First-principles data

Pt3Sr2O8 in C2/m, monoclinic was studied in DFT (r2SCAN), where its shear modulus equals 40.7 GPa, its Young's modulus equals 110 GPa, its Poisson ratio equals 0.35, its density equals 8.02 g/cm³, its hydrostatic bulk modulus equals 122 GPa and its universal anisotropy index equals 0.69.
Within DFT (r2SCAN), ordered Hf0.5Zr0.5Ni2 in F-43m, cubic is found to have a shear modulus of 87.3 GPa, a Young's modulus of 227 GPa, a Poisson ratio of 0.30, a density of 10.2 g/cm³, a hydrostatic bulk modulus of 188 GPa and a universal anisotropy index of 0.02.
Within DFT (r2SCAN), Al5Pd4Hf in P4/mmm, tetragonal is found to have a shear modulus of 62.5 GPa, a Young's modulus of 165 GPa, a Poisson ratio of 0.32, a density of 8.15 g/cm³, a hydrostatic bulk modulus of 156 GPa and a universal anisotropy index of 1.3.
Measurements on YAs (Fm-3m) find a density of 5.59 g/cm³ (298 K). rock-salt YAs was studied in DFT (r2SCAN), where its shear modulus equals 57.6 GPa, its Young's modulus equals 140 GPa, its Poisson ratio equals 0.21, its density equals 5.51 g/cm³, its hydrostatic bulk modulus equals 81.8 GPa and its universal anisotropy index equals 0.42.
Within r²SCAN+rVV10, C7H6CoN4 in C2/c is found to have a shear modulus of 5.3 GPa, a Young's modulus of 14.7 GPa, a Poisson ratio of 0.38, a density of 1.64 g/cm³, a hydrostatic bulk modulus of 16.0 GPa and a universal anisotropy index of 2.3.
Bi2SnSe4 in Cmcm was studied in r²SCAN+rVV10, where its shear modulus equals 10.4 GPa, its Young's modulus equals 29.0 GPa, its Poisson ratio equals 0.39, its density equals 7.07 g/cm³, its hydrostatic bulk modulus equals 43.0 GPa and its universal anisotropy index equals 25.
As measured, Al2MgCaBa2F14 (C2/c) has a density of 4.18 g/cm³ (usovite, measured specific gravity). Within DFT (r2SCAN), Al2MgCaBa2F14 in C2/c, monoclinic is found to have a shear modulus of 35.0 GPa, a Young's modulus of 90.4 GPa, a Poisson ratio of 0.29, a density of 4.26 g/cm³, a hydrostatic bulk modulus of 72.6 GPa and a universal anisotropy index of 0.16.
Within DFT (r2SCAN), Ru4ScY in F-43m, cubic is found to have a shear modulus of 31.2 GPa, a Young's modulus of 88.5 GPa, a Poisson ratio of 0.42, a density of 8.80 g/cm³, a hydrostatic bulk modulus of 181 GPa and a universal anisotropy index of 2.8.
Within DFT (r2SCAN), TaTi3C4 in Cmmm, orthorhombic is found to have a shear modulus of 216 GPa, a Young's modulus of 516 GPa, a Poisson ratio of 0.20, a density of 7.44 g/cm³, a hydrostatic bulk modulus of 282 GPa and a universal anisotropy index of 0.00.
Within DFT (r2SCAN), Ru2CoCaB2 in Cmmm, orthorhombic is found to have a shear modulus of 93.2 GPa, a Young's modulus of 238 GPa, a Poisson ratio of 0.28, a density of 7.10 g/cm³, a hydrostatic bulk modulus of 177 GPa and a universal anisotropy index of 0.43.
CuPd6Nb in P4/mmm, tetragonal was studied in DFT (r2SCAN), where its shear modulus equals 67.8 GPa, its Young's modulus equals 182 GPa, its Poisson ratio equals 0.34, its density equals 11.2 g/cm³, its hydrostatic bulk modulus equals 190 GPa and its universal anisotropy index equals 1.3.
Zn3Ru2Ca in P6/mmm, hexagonal was studied in DFT (r2SCAN), where its shear modulus equals 56.1 GPa, its Young's modulus equals 146 GPa, its Poisson ratio equals 0.30, its density equals 7.33 g/cm³, its hydrostatic bulk modulus equals 115 GPa and its universal anisotropy index equals 0.40.